Crystal & Symmetry & Case & Theory & Atomic volume [Å3/atom] \\
\hline
antiperovskite Sr$_{3}$SnO & - & -0.8% uniaxial strain along [001] & r²SCAN & 27.1 \\
Mg6SeTe5 & R3 & +2% biaxial strain in the (10-10) plane & r²SCAN & 33.1 \\